formula & symmetry & case & functional & remark & surface energy per unit area [J/m^2] \\
\hline
Nb$_3$Mo$_3$SnGe & R3, #146 & (3-2-12) facet & r²SCAN & - & 2.42 \\
GdV$_2$O$_4$ & I4$_1$/amd, #141 & (110) facet & r²SCAN & - & 1.57 \\
CuGa$_2$AsSe$_2$ & I-4m2, #119 & (001) facet & r²SCAN & - & 0.35 \\
CdIn$_4$Sb$_4$S & I-4, #82 & (100) facet & r2SCAN+rVV10 & - & 0.56 \\
AgCuTiTe$_3$ & C2/m, #12 & (20-1) facet & r²SCAN & - & 0.11 \\
La$_5$IrIn$_2$ & Pbam, #55 & (100) facet & r2SCAN+rVV10 & - & 0.90 \\
ZnBeTe$_2$ & I-42d, #122 & (110) facet & r²SCAN & - & 0.37 \\
CuCdGaS$_3$ & Cm, #8 & (010) facet & r²SCAN & - & 0.44 \\
Sr$_2$Ti$_2$As$_2$OF$_2$ & I4/mmm, #139 & (001) facet & r²SCAN & may be polar & 1.04 \\
SrLaInO$_4$ & Pca2$_1$, #29 & (100) facet & r²SCAN & - & 0.87 \\
InNb$_3$O$_9$ & P2$_1$, #4 & (10-2) facet & r2SCAN+rVV10 & - & 1.03 \\
MgTiIn2 & P4/mmm & (100) surface & PBEsol & - & 1.08 \\
2H-cadmium iodide & - & (0001) facet & r2SCAN+rVV10 & - & 0.11 \\
Y$_6$PoO$_{12}$ & R-3, #148 & (0001) facet & r2SCAN+rVV10 & - & 1.09 \\
KSbS2 & C2/c & (001) surface & r2SCAN+rVV10 & - & 0.26 \\
gallium(III) selenide & R-3m, #166 & (11-23) facet & r2SCAN+rVV10 & perhaps lowered by a distortion & 0.23 \\
V3Re & Fm-3m & (331) surface & r²SCAN & - & 3.13 \\
ZrFe$_3$ & Pm-3m, #221 & (210) facet & r²SCAN & - & 1.29 \\
AgCd$_2$InS$_4$ & Cm, #8 & (31-3) facet & r²SCAN & - & 0.44 \\
Tb$_4$O$_4$S$_3$ & Amm2, #38 & (101) facet & r²SCAN & may be polar & 1.01 \\
MgGaAlTe4 & I-4 & (110) surface & r²SCAN & - & 0.43 \\
SrMg2P2 & P-3m1 & (0001) surface & r²SCAN & - & 0.78 \\
Sb(N3)Cl4 & P21/c & (001) surface & r2SCAN+rVV10 & - & 0.11 \\
copper(I) telluride & P-3m1, #164 & (001) facet & r²SCAN & - & 0.05 \\